FeCo3 (P-6m2, No. 187); PET-OMat-S (machine-learned potential); volume 10.8 Å³/atom
In2ZrBr6 (R-3, No. 148); LDA (remark: doubtful); hole mass (harmonic mean over directions) 1.020 m_e
YLuH2O2S2 (Pm, No. 6); HSE06; calculated band gap 3.73 eV
Li2Si3O7 (Pbcm, No. 57), uniaxial strain ε = +1.6% along [100]; DD-r2SCANH; calculated smallest direct gap 9.864 eV